Task: estimate the HSE06 on r²SCAN geometries result for an O atom (bonded to 3 In and 1 Zn at 2.02 to 2.26 Å) in amorphous 3:1:1 indium-gallium-zinc oxide (pristine structure from quench run 7) (remark: such values missed their lab check; a learned potential made the glass).
Answer: ¹⁷O NMR quadrupolar coupling parameter C_Q 2.32 MHz

Q: What does ωB97M-V/SMD//B3LYP-D4 give for the aqueous cleavage of the Si-N bond of Si(NH2)2(OH)-NHSiH3 (a cluster model of silicon nitride) by HF2⁻ (6 further explicit waters, etchant at 1 mol/L, associative path) (remark: this method missed its lab check)?
A: The Gibbs free energy change from the separated reactants to the product complex at 25 °C is -63.6 kJ mol⁻¹.